Computed values

ZrAg₃ [Pm3̄m] / DFT-LDA / formation energy: 0.2 eV per atom